Crystal, Symmetry, System, Method, Remark, Result
CaCO3, P-1, "neutral Ca vacancy, 30-atom cell", DD-r²SCANH, -, calculated widest gap near the Fermi level 5.669 eV; calculated gap between filled and empty levels 2.255 eV; net spin moment of the cell 2 μB; largest spin moment on one atom 0.436 μB
Ce₂Fe₂O₃S₂, "I4/mmm, #139", -, HSE06, doubtful, largest spin moment on one atom 3.499 μB
RhSiTi, "Pnma, #62", -, r²SCAN, -, density of states within about 0.4 eV of the Fermi level 0.693 states/eV per atom
CoRh₄, "C2/m, #12", -, r²SCAN, -, formation energy 0.03 eV/atom